[HSE06] Ba2Pt8As in Cm, La substituting for Ba, 1 in 6: density of states N(E) averaged over approximately EF ± 0.4 eV = 0.354 states/eV per atom
[PBEsol] FeCo3Al4 in P4/mmm, Ir substitutional on Co (Ir_Co) (site 2 of 2), 1 in 12: density of states N(E) averaged over approximately EF ± 0.4 eV = 0.588 states/eV per atom, DOS spin polarization near EF = -19.00 %, largest local spin magnetic moment μ_spin = 0.575 μB